First-principles data

the reaction N(CH3)2* + O* → CH3NCH2* + OH* on Cu(111) by optB88-vdW//rev-vdW-DF2 (remark: not checked against measurements) => ΔE_rxn (species adsorbed separately) -0.39 eV
bare Si(001)-2×1 surface, reaction As (adatom) + Si (top layer) → As (top layer) + Si (adatom) (an adatom's exchange into the top layer), A = 2.36 nm² per surface cell by r2SCAN+rVV10 (remark: not checked against measurements; a bare dimer is flat rather than buckled in some state) => reaction energy ΔE -0.36 eV
Ta2N [P-31m], Mo migration by the vacancy mechanism, on Ta's site, paired with a vacancy of Ta by DFT-r2SCAN (remark: not checked against measurements; activation energies built on it missed their lab check) => E_m in the (001) plane 3.65 eV, upper-bound activation energy for migration in three dimensions 4.41 eV, peak energy of the highest impurity–vacancy exchange step, measured from the most strongly bound impurity–vacancy pair 3.41 eV
GaInO4Zn [P2/m, monoclinic], complex formed by gallium on the zinc site and the oxygen vacancy (Ga_Zn–V_O), ordered-cation cell, O site, neighbours 3 In + 1 Zn, d_avg = 2.12 Å, M = 1 μB (q = +2), M = 0 μB (q = +1), metastable at q = +1 by HISS (remark: one charge is never the lowest (negative U); the pair isn't bound at some charges; one vibration describes it poorly; such values missed their lab check) => Huang–Rhys factor for lattice relaxation after the charge-state change +1 → +2, evaluated in charge state +2 52, ħΩ (charge +2, +2/+1 configuration coordinate) 30 meV, Huang–Rhys factor for lattice relaxation after the charge-state change +2 → +1, evaluated in charge state +1 43, ħΩ (charge +1, +2/+1 configuration coordinate) 23 meV, emission FWHM at 0 K for hole capture in charge state +1 0.44 eV
α-cristobalite SiO2(101) with 4.9 single silanols per nm², gain peak (mostly the symmetric C-H stretch of CH3 bonded to C) in the infrared difference spectrum (after less before, reacting groups only, field normal to the surface, 20 cm-1 line width) of the step O-H* + Mo(NtBu)2(NMe2)2 → O-Mo(NtBu)2(NMe2)* + HNMe2, 1.6 nm² cell by r2SCAN+rVV10 (remark: not checked against measurements; the product may have lower forms) => height-matched single-line IR intensity gained per simulation cell 46 km/mol
substitutional Zr on the W site in freestanding 2H-WS2 monolayer by r2SCAN+rVV10 (remark: such values missed their lab check) => (0/−1) level relative to the valence band maximum 0.69 eV, (0/−1) level's depth below the conduction band minimum 1.29 eV, position of the 0/-1 defect transition level relative to E_vac -5.27 eV, (−1/−2) level relative to the valence band maximum 1.76 eV, (−1/−2) level's depth below the conduction band minimum 0.21 eV, position of the -1/-2 defect transition level relative to E_vac -4.19 eV
amorphous indium gallium zinc oxide with an atomic ratio of In:Ga:Zn = 1:1:4, O atom (bonded to 2 In and 2 Zn; 2.52 Å from the defect) at an O vacancy (charge +2; the missing O was bonded to 2 In, 1 Ga and 1 Zn; nearest metals In at 1.9 Å, Zn at 2.0 Å, Ga at 2.4 Å, In at 2.6 Å and Zn at 3.2 Å) by DFT-r2SCAN (remark: not checked against measurements; a learned potential made the glass; without the cell's charged background, about 0.2 eV higher per unit of positive charge; with the core hole its sign may differ) => initial-state O 1s binding energy relative to the average for oxygen in the defect-free film -0.01 eV, initial-state contribution to the O 1s binding energy shift, referenced to the same atom with no defect present 0.20 eV
Al-doped antipolar orthorhombic Pbca HfO2 with 6.25% Al on the cation sites and 1.56% charge-compensating O vacancies on the O sites, Hf30Al2O63 SQS supercell, one configuration, matched to the polar phase's (001) plane at 0% biaxial strain, own lowest-energy orientation by DFT (LDA) (remark: not checked against measurements) => ΔE relative to the polar Pca2_1 film -2.2 meV per formula unit